At the MS0 level, SnPtGe in No. 216 (same cell size and shape as SnCoGe) shows a density of states within about 0.2 eV of the Fermi level of 0.347 states/eV per atom and a mean Fermi velocity of 7.146 10⁵ m/s.
At the PBEsol+DMFT level, B2 NiAl in No. 221 (+6.75% [001]/[110] shear strain) shows a largest lasting moment of a d shell in the paramagnet of 0.042 μB, a largest instantaneous moment of a d shell of 0.928 μB and a mass enhancement of the quasiparticles of 1.153.
According to PBEsol+D3(BJ), Lu2S2Te in No. 71 (remark: doubtful: it includes the strain energy of another functional's geometry) has an energy of formation of -1.8 eV/atom.
According to vdW-DF-cx, Zr2CO in P4mm has a density of states within about 0.4 eV of the Fermi level of 0.319 states/eV per atom.
At the MS2 level, rock-salt HgSe shows a theoretical band gap of 0.0 eV. Experimentally, HgSe (F-43m) has a band gap of 0.0 eV (zero-gap material).
According to DFT-PBEsol, Al3NPAs in P3m1 (remark: without LO-TO splitting) has a top optical phonon of 665 cm-1.
At the LC-ωPBE level, MgTe in R3m shows a theoretical smallest direct gap of 7.845 eV. In experiments on MgTe (zincblende, F-43m), the band gap is 3.4 eV (direct, low temperature).
At the vdW-DF3-opt2 level, Pb2Cl5F in I4mm shows a mean electron mass of 0.39 m_e.
At the GW (G0W0@r2SCAN) level, Sc2InYN4 in P4mm shows a theoretical band gap of 1.3 eV.
According to DFT-HSE06, RbK2CuSe2 in No. 139 has an onset of strong absorption (10 per μm) of 4.094 eV, a reflectance at 589 nm of 9.612 %, a refractive index at 589 nm of 1.899, an extinction coefficient at 589 nm of 0.000, a refractive index at 193 nm of 1.167 and an extinction coefficient at 193 nm of 1.062.
According to DFT-HSE06, Ti3Mo3Ge2Si in P-62m has a volume of 15 Å³/atom.
According to optB88-vdW, TiAg2 in P6/mmm has a density of states within about 0.2 eV of the Fermi level of 0.918 states/eV per atom and a mean Fermi velocity of 3.566 10⁵ m/s.